Computed values

formula  case  functional  remark  result
alpha-cristobalite SiO<sub>2</sub> (101) surface, single silanol coverage 4.9 /nm²  reaction O-HfI3* + H → O-HfI2* + HI (ligand's removal by a hydrogen atom; following O-H* + HfI4 → O-HfI3* + HI; the grafted Hf is bonded to one O and one OH of the surface), 1.63 nm² surface cell  r2SCAN+rVV10  not checked against measurements; no saddle was found  activation barrier from the start of the path 0.00 eV; ΔE‡_overall, largest rise from any state to a subsequent one, desorption step included 0.80 eV
low-density amorphous InGaZnO<sub>4</sub> (4.75 g/cm³)  Zn atom (bonded to 4 O; 3.67 Å from the defect) at interstitial H (charge -1; as H on metal; nearest metals Ga at 1.6 Å, Ga at 2.0 Å, Ga at 2.8 Å, Zn at 3.3 Å and In at 3.4 Å)  LAK on r2SCAN geometries  such values missed their lab check; a learned potential made the glass; usually not the lowest form at this charge  zinc-67 quadrupolar coupling C_Q 31.9 MHz